Computed values

[PBE] CoNiF4 (space group Cmmm), +1.2% biaxial strain in the (001) plane: atomic volume = 11.9 Å3/atom
[PBEsol] ordered TiGe0.5Si0.5 (space group C222): atomic volume = 16.0 Å3/atom
[HSE06@PBE] Li6ZnO4 (lithium zinc oxide) (space group P4_2/nmc), +1% (001) biaxial strain: theoretical band-gap energy = 5.21 eV
[PBEsol] CuS (copper sulfide) (space group Fm-3m): average DOS within approximately ±0.2 eV of the Fermi level = 0.499 states/eV per atom, ⟨vF⟩ = 7.894 10⁵ m/s, ΔE (vs. P42/mmc phase) = 1.15 meV atom⁻¹
[PBE] B8 BaO, +0.5% (0001) biaxial strain: ε⊥ (normal to the (0001) plane) = -0.180 %
[r²SCAN] CuTe2I (space group P21/c): me* = 0.76 m_0
[PBE] Ga4Al4N5P3 (space group Pm): E_form = -0.53 eV per atom
[PBEsol] Sc-Ir-Co compound Sc4Ir7Co (space group C2/m), uniaxial [001] strain of +1.6%: largest Sc–ligand distance in the first coordination shell = 3.195 Å, mean ε_trans = -0.441 %